Relaxed structures from a DFT study of B2H6 adsorbed on bare GaN(10-10)

They can include metastable forms and reference structures, such as a clean host or a free molecule. Learned potentials proposed many of the starting structures, and made any amorphous part.

A slab (B2Ga48H6N48), relaxed in r2SCAN+rVV10 with the first 48 atoms held:
104
Lattice="10.8451 0 0 -4.9375 9.0948 0 0 0 30" pbc="T T F"
N 8.517 0.959 5
N 0.464 2.475 5
N 3.256 3.991 5
N 6.048 5.507 5
N -2.005 7.022 5
N 0.787 8.538 5
Ga 1.319 0.9 5.248
Ga 4.111 2.416 5.248
Ga 6.903 3.932 5.249
Ga -1.15 5.448 5.248
Ga 1.642 6.963 5.248
Ga 4.434 8.479 5.248
Ga 6.825 0.746 5.797
Ga -1.228 2.262 5.797
Ga 1.564 3.777 5.797
Ga 4.356 5.293 5.797
Ga -3.697 6.809 5.797
Ga -0.904 8.325 5.797
N 3.105 0.939 5.881
N 5.897 2.455 5.882
N -2.155 3.97 5.882
N 0.637 5.486 5.881
N 3.429 7.002 5.881
N -4.624 8.518 5.881
N 7.118 0.207 7.729
N -0.935 1.723 7.729
N 1.857 3.238 7.729
N 4.649 4.754 7.729
N -3.404 6.27 7.729
N -0.612 7.786 7.729
Ga -0.011 0.02 7.779
Ga 2.781 1.536 7.779
Ga 5.574 3.052 7.779
Ga -2.48 4.567 7.779
Ga 0.313 6.083 7.779
Ga 3.105 7.599 7.779
N 1.699 0.199 8.649
Ga 8.215 1.515 8.622
N 4.491 1.715 8.649
Ga 0.163 3.03 8.622
N 7.283 3.232 8.65
Ga 2.955 4.546 8.622
N -0.769 4.747 8.649
Ga 5.747 6.062 8.622
N 2.023 6.262 8.649
Ga -2.306 7.577 8.622
N 4.815 7.778 8.649
Ga 0.486 9.093 8.622
Ga 1.397 0.759 10.507
N 8.517 0.957 10.477
Ga 4.19 2.273 10.51
N 0.466 2.473 10.477
Ga 6.98 3.788 10.508
N 3.256 3.988 10.481
Ga -1.071 5.304 10.507
N 6.049 5.504 10.48
Ga 1.719 6.819 10.51
N -2.003 7.02 10.479
Ga 4.51 8.337 10.507
N 0.79 8.536 10.481
Ga -1.245 2.293 11.349
Ga 4.338 5.326 11.346
Ga -3.715 6.843 11.343
Ga -0.922 8.358 11.346
Ga 6.811 0.78 11.35
N 3.092 0.965 11.403
N 5.885 2.481 11.405
Ga 1.544 3.808 11.35
N -2.17 3.997 11.396
N 0.621 5.511 11.405
N 3.414 7.028 11.402
N -4.638 8.543 11.398
N 7.13 0.182 13.244
N -0.924 1.703 13.221
N 1.87 3.215 13.245
N 4.664 4.731 13.245
N -3.392 6.247 13.24
N -0.601 7.761 13.245
Ga 2.8 1.509 13.334
Ga 5.599 3.025 13.338
Ga -2.462 4.536 13.316
Ga 0.321 6.047 13.338
Ga 3.117 7.569 13.333
Ga -4.936 9.092 13.324
Ga 5.343 0.145 13.87
Ga 8.147 1.643 13.902
Ga 0.09 3.157 13.903
Ga 2.875 4.693 13.869
Ga 5.666 6.214 13.866
Ga -2.39 7.729 13.866
N 1.693 0.207 14.134
N 4.493 1.721 14.136
N 7.291 3.237 14.141
N -0.778 4.745 14.141
N 2.017 6.264 14.135
N 4.811 7.787 14.133
H 8.657 1.106 15.864
H 0.237 2.425 15.873
H 9.108 3.166 16.071
B 8.736 2.034 16.639
B -0.589 2.86 16.645
H 9.829 1.829 17.354
H 7.834 2.271 17.367
H -0.302 3.744 17.377

A slab (B2Ga48H6N48), relaxed in r2SCAN+rVV10 with the first 48 atoms held:
104
Lattice="10.8451 0 0 -4.9375 9.0948 0 0 0 30" pbc="T T F"
N 8.517 0.959 5
N 0.464 2.475 5
N 3.256 3.991 5
N 6.048 5.507 5
N -2.005 7.022 5
N 0.787 8.538 5
Ga 1.319 0.9 5.248
Ga 4.111 2.416 5.248
Ga 6.903 3.932 5.249
Ga -1.15 5.448 5.248
Ga 1.642 6.963 5.248
Ga 4.434 8.479 5.248
Ga 6.825 0.746 5.797
Ga -1.228 2.262 5.797
Ga 1.564 3.777 5.797
Ga 4.356 5.293 5.797
Ga -3.697 6.809 5.797
Ga -0.904 8.325 5.797
N 3.105 0.939 5.881
N 5.897 2.455 5.882
N -2.155 3.97 5.882
N 0.637 5.486 5.881
N 3.429 7.002 5.881
N -4.624 8.518 5.881
N 7.118 0.207 7.729
N -0.935 1.723 7.729
N 1.857 3.238 7.729
N 4.649 4.754 7.729
N -3.404 6.27 7.729
N -0.612 7.786 7.729
Ga -0.011 0.02 7.779
Ga 2.781 1.536 7.779
Ga 5.574 3.052 7.779
Ga -2.48 4.567 7.779
Ga 0.313 6.083 7.779
Ga 3.105 7.599 7.779
N 1.699 0.199 8.649
Ga 8.215 1.515 8.622
N 4.491 1.715 8.649
Ga 0.163 3.03 8.622
N 7.283 3.232 8.65
Ga 2.955 4.546 8.622
N -0.769 4.747 8.649
Ga 5.747 6.062 8.622
N 2.023 6.262 8.649
Ga -2.306 7.577 8.622
N 4.815 7.778 8.649
Ga 0.486 9.093 8.622
Ga 1.397 0.759 10.506
N 8.52 0.964 10.483
Ga 4.188 2.277 10.508
N 0.466 2.472 10.474
Ga 6.981 3.787 10.507
N 3.25 3.99 10.485
Ga -1.075 5.31 10.495
N 6.051 5.503 10.482
Ga 1.722 6.817 10.506
N -2.006 7.022 10.479
Ga 4.51 8.34 10.506
N 0.788 8.532 10.481
Ga 6.808 0.779 11.347
Ga -3.718 6.849 11.348
Ga -0.927 8.363 11.348
N 3.091 0.969 11.399
Ga -1.227 2.291 11.366
N 5.885 2.482 11.4
Ga 1.541 3.791 11.37
N -2.157 3.999 11.399
Ga 4.337 5.323 11.352
N 0.614 5.501 11.397
N 3.415 7.027 11.395
N -4.641 8.547 11.397
N 7.129 0.178 13.242
N -0.913 1.722 13.242
N 1.85 3.216 13.247
N -3.388 6.246 13.238
N -0.604 7.756 13.24
Ga 0.002 -0.001 13.328
Ga 2.796 1.512 13.332
Ga 5.592 3.019 13.337
Ga 8.355 4.527 13.28
N 4.664 4.727 13.252
Ga 0.356 6.07 13.278
Ga 3.125 7.568 13.327
Ga 5.343 0.137 13.88
Ga 8.146 1.651 13.866
Ga 2.874 4.677 13.885
Ga 5.67 6.207 13.88
Ga -2.389 7.724 13.892
N 1.695 0.206 14.125
N 4.492 1.714 14.124
Ga 0.143 3.085 14.1
N 7.294 3.228 14.119
N -0.779 4.763 14.138
N 2.024 6.26 14.106
N 4.816 7.783 14.121
B -0.994 5.22 15.587
H -0.051 2.526 15.768
H -2.158 5.286 15.934
H 1.257 4.127 16.02
H -0.318 6.145 15.963
B 0.309 3.535 16.46
H -0.779 4.2 16.52
H 0.458 3.068 17.549

A slab (B2Ga48H6N48), relaxed in r2SCAN+rVV10 with the first 48 atoms held:
104
Lattice="10.8451 0 0 -4.9375 9.0948 0 0 0 30" pbc="T T F"
N 8.517 0.959 5
N 0.464 2.475 5
N 3.256 3.991 5
N 6.048 5.507 5
N -2.005 7.022 5
N 0.787 8.538 5
Ga 1.319 0.9 5.248
Ga 4.111 2.416 5.248
Ga 6.903 3.932 5.249
Ga -1.15 5.448 5.248
Ga 1.642 6.963 5.248
Ga 4.434 8.479 5.248
Ga 6.825 0.746 5.797
Ga -1.228 2.262 5.797
Ga 1.564 3.777 5.797
Ga 4.356 5.293 5.797
Ga -3.697 6.809 5.797
Ga -0.904 8.325 5.797
N 3.105 0.939 5.881
N 5.897 2.455 5.882
N -2.155 3.97 5.882
N 0.637 5.486 5.881
N 3.429 7.002 5.881
N -4.624 8.518 5.881
N 7.118 0.207 7.729
N -0.935 1.723 7.729
N 1.857 3.238 7.729
N 4.649 4.754 7.729
N -3.404 6.27 7.729
N -0.612 7.786 7.729
Ga -0.011 0.02 7.779
Ga 2.781 1.536 7.779
Ga 5.574 3.052 7.779
Ga -2.48 4.567 7.779
Ga 0.313 6.083 7.779
Ga 3.105 7.599 7.779
N 1.699 0.199 8.649
Ga 8.215 1.515 8.622
N 4.491 1.715 8.649
Ga 0.163 3.03 8.622
N 7.283 3.232 8.65
Ga 2.955 4.546 8.622
N -0.769 4.747 8.649
Ga 5.747 6.062 8.622
N 2.023 6.262 8.649
Ga -2.306 7.577 8.622
N 4.815 7.778 8.649
Ga 0.486 9.093 8.622
Ga 1.396 0.759 10.506
N 8.517 0.96 10.478
Ga 4.189 2.275 10.508
N 0.467 2.473 10.473
Ga 6.978 3.787 10.504
N 3.25 3.99 10.486
Ga -1.075 5.311 10.492
N 6.05 5.504 10.48
Ga 1.721 6.821 10.508
N -2.002 7.024 10.48
Ga 4.508 8.34 10.507
N 0.79 8.537 10.49
Ga 4.337 5.327 11.349
Ga -3.716 6.851 11.344
Ga 6.817 0.782 11.365
N 3.09 0.969 11.401
Ga -1.234 2.285 11.357
N 5.885 2.48 11.397
Ga 1.541 3.791 11.368
N -2.157 3.997 11.386
N 0.614 5.501 11.4
N 3.412 7.03 11.401
Ga -0.925 8.364 11.354
N 6.204 8.546 11.394
N -0.919 1.712 13.213
N 4.664 4.728 13.243
N -3.386 6.249 13.229
N 7.146 0.195 13.271
Ga 2.801 1.504 13.334
Ga 5.594 3.019 13.329
N 1.856 3.213 13.259
Ga 8.346 4.528 13.257
Ga 0.355 6.071 13.276
Ga 3.124 7.575 13.339
N -0.601 7.758 13.255
Ga 5.908 9.089 13.325
Ga 5.354 0.142 13.887
Ga 8.169 1.668 13.942
Ga 2.88 4.684 13.876
Ga 5.674 6.203 13.876
Ga -2.389 7.715 13.908
N 1.695 0.202 14.125
N 4.494 1.716 14.124
Ga 0.128 3.058 14.053
N 7.284 3.248 14.111
N -0.777 4.742 14.116
N 2.019 6.258 14.115
N 4.82 7.777 14.123
B -0.952 5.073 15.588
H 0.292 2.789 15.783
H -1.947 5.732 15.863
H 9.246 1.982 15.972
H -1.455 3.918 16.248
H 0.032 5.365 16.209
B -0.826 2.821 16.405
H -0.495 2.693 17.543
